Calculated properties

Within r2SCAN+rVV10, Cs<sub>2</sub>RhVS<sub>4</sub> (Fddd, No. 70) is found to have an electron density of states mass of 18 m_e, an effective density of conduction states at 300 K of 2e+21 per cm³, a distance to the next conduction band of its spin of 0.00 eV, a hole mass of 2.0 m_e, a hole density of states mass of 2.8 m_e and an effective density of valence states at 300 K of 1.2e+20 per cm³.
Mg<sub>4</sub>Pt<sub>2</sub>In<sub>5</sub> (P2/m, No. 10) was studied in r2SCAN meta-GGA, where its interband ε2 (0.5 eV) equals 169, its interband ε2 (0.75 eV) equals 92, its interband ε2 (1 eV) equals 60, its interband ε2 (1.25 eV) equals 40, its interband ε2 (1.5 eV) equals 31 and its interband ε2 (2 eV) equals 19.
Within r2SCAN+rVV10, C<sub>6</sub>H<sub>9</sub>Br<sub>2</sub>IN<sub>2</sub> (P-1, No. 2) is found to have an electron mass (at 7° from b) of 3.4 m_e and an electron mass (at 8° from a) of 36 m_e.
Within r2SCAN meta-GGA, Ca<sub>3</sub>Y<sub>2</sub>TaN<sub>6</sub> (C2/m, No. 12) is found to have a volume of 13.9 Å³/atom.
BaV(PO<sub>4</sub>)<sub>2</sub> (P-1, No. 2) was studied in r2SCAN+U shifted to the HSE06 gap, where its refractive index at long wavelengths equals 1.84, its electronic permittivity equals 3.38, its refractive index at 589 nm equals 1.90, its birefringence at long wavelengths equals 0.145, its birefringence at 589 nm equals 0.181 and its onset of direct absorption at 1 per μm equals 2.83 eV.
Within r2SCAN meta-GGA, TiRh<sub>5</sub>In<sub>4</sub> (P4/mmm, No. 123) is found to have an electrons per atom (filled shells, In 5p) of 2.0 and a band centre from the Fermi level (filled shells, In 5p) of -4.17 eV.
Y<sub>4</sub>Se<sub>2</sub>S (R-3m, No. 166) was studied in HSE06 hybrid DFT, where its sizes of the largest moments within atomic spheres (Y) equals 0.17 μB.
Within r2SCAN+SOC, Y2ZnSe4 (Fd-3m) is found to have a valence split off energy of 0.41 eV, a valence spin splitting of 0.00 meV, a valence spin splitting coefficient α of 0.00 eV Å, a conduction spin splitting of 0.00 meV and a conduction spin splitting coefficient α of 0.00 eV Å.
Within r2SCAN+U, CsVHP3O10 (C2/c) is found to have a quadrupole coupling size (V) of 10.8 MHz, a highest NQR line (V) of 2.32 MHz, a field gradient Vzz (H) of 0.57 ×10²¹ V/m², a field gradient's asymmetry (H) of 0.49, a quadrupole coupling size (H) of 0.039 MHz and a highest NQR line (H) of 0.034 MHz.
ordered BaPd<sub>3</sub>Sb<sub>0.5</sub>P<sub>0.5</sub> (R-3m, No. 166) was studied in r2SCAN meta-GGA, where its absorption of a small sphere in water (400 to 700 nm) equals 21 μm²/μm³ and its absorption of a small sphere in water (700 to 1350 nm) equals 7.1 μm²/μm³.
Within r2SCAN+rVV10, C14H13BrN2PdS (P-1) is found to have an electron effective mass of 12.00 m_e.
Within r2SCAN+rVV10, Tl<sub>2</sub>IrBr<sub>2</sub>F<sub>4</sub> (C2/m, No. 12) is found to have an electron effective mass of 15.00 m_e.